First-principles data

| compound | system | method | remark | initial-state O 1s binding-energy shift (relative to its element's mean in the defect-free film) [eV] | initial-state O 1s binding-energy shift (relative to the same atom without the defect) [eV] |
|---|---|---|---|---|---|
| a-InGaZnO₄ obtained at a quenching rate of 270 K ps⁻¹ | O atom (bonded to 2 In and 2 Ga; to 1 In and 2 Ga without the defect; 3.60 Å from the defect) at interstitial H (charge -1; as a hydroxyl; nearest metals Zn at 2.6 Å, In at 2.7 Å, In at 2.7 Å, In at 2.7 Å and In at 2.9 Å) | r2SCAN meta-GGA | not checked against measurements; a learned potential made the glass; it may ionize in a larger cell; metals trap two of the electrons, and in HSE06 such forms are almost never as stable as charge +1; without the cell's charged background, about 0.2 eV higher per unit of positive charge; with the core hole its sign may differ | -0.39 | -0.15 |